PbS₂ (lead disulfide) [I4/mcm]; BEEF-vdW; volume: 24.8 Å³/atom